Computed values

Crystal; System; Theory; Remark; Result
single Sn adatom on α-cristobalite SiO2(101) with 4.9 single silanols per nm²; no reaction with the surface; rev-vdW-DF2; "the same calculation in r2SCAN+rVV10 missed its lab check; the program warned about an electronic state"; adsorption energy relative to the isolated gas-phase atom (positive = exothermic) 0.70 eV
interstitial H in amorphous InGaZnO4 (cooled at 270 K/ps); -; HISS; "a learned potential made the glass; not checked against measurements; some of its traps are shallow in r2SCAN, and may ionise in a larger cell"; "standard deviation of the (+1/-1) charge transition level over sites 0.24 eV; spread (1σ) of the +1/-1 defect transition level over sites, once any downhill hop has occurred in each charge state 0.22 eV"